We ran PET-MAD-S 1.6 (machine-learned potential) on HfAuAg₄ (F4̄3m, #216) and found that its formation enthalpy is 0.06 eV/atom.

When ScNiZnAl (F4̄3m, #216) is calculated with RPA@r2SCAN, the formation enthalpy is -0.47 eV/atom.

When MgSnZn₂O₄ (Imm2, #44) is calculated with HSE06+D3(BJ) (remark: doubtful: it includes the strain energy of another functional's geometry), the formation enthalpy is -1.45 eV/atom.

We ran r²SCAN on LiMn₂Rh₃ (P4/mmm, #123) and found that its formation enthalpy is -0.30 eV/atom.

We ran DFT-LDA on ordered NbPtS₃Te₀.₅Se₀.₅ (Cm, #8) (remark: doubtful: it includes the strain energy of another functional's geometry) and found that its formation enthalpy is -0.68 eV/atom.

When ZrGe₂O₆ (P3̄1m, #162) is calculated with RPA@r2SCAN, the formation enthalpy is -2.46 eV/atom.

We ran PET-OMat-S+D3(BJ) (machine-learned potential) on Hg₃Zn₃S₄Se₂ (P3m1, #156) and found that its formation enthalpy is -0.45 eV/atom.

In the lab, U3O8 (α, Amm2) shows a formation enthalpy of -854.1 kcal/mol, or -3.367 eV/atom (298 K, combustion calorimetry). When hexagonal uranium(V,VI) oxide (initial space group Amm2) is calculated with OFR2 (remark: doubtful: it includes the strain energy of another functional's geometry), the formation enthalpy is -3.28 eV/atom.

When Sr₂LuInTe₄ (P2/m, #10) is calculated with HSE, the formation enthalpy is -1.43 eV/atom.

When Sr₅PbS₆ (P3̄1m, #162) is calculated with DFT-LDA, the formation enthalpy is -2.08 eV/atom.

We ran r²SCAN on NiAg₄Al₅ (P3m1, #156) and found that its formation enthalpy is -0.09 eV/atom.

When Fe₂Pt₃Cu₂ (C2/m, #12) is calculated with MACE-MPA-0 (machine-learned potential), the formation enthalpy is -0.14 eV/atom.

When GaBAl₃O₈ (Cm, #8) is calculated with r²SCAN, the formation enthalpy is -2.67 eV/atom.

When TeSe (P1) is calculated with r2SCAN-L (remark: doubtful: it relaxed to a cell whose proportions differ from the given one's by over 8%), the formation enthalpy is -0.01 eV/atom.

We ran GGA-PBEsol on FeAlGe (I4mm, #107) and found that its formation enthalpy is -0.23 eV/atom.

When Sb4Se3Te3 (R-3m) is calculated with rev-vdW-DF2, the formation enthalpy is -0.20 eV/atom.